Simulation summary

Compound; Symmetry; Case; Method; Lowest optical phonon at the zone centre (negative if imaginary) [cm⁻¹]
Ga5N2As2Sb; R3m, rhombohedral; +1% (0001) biaxial strain; DFT (r2SCAN); 39.82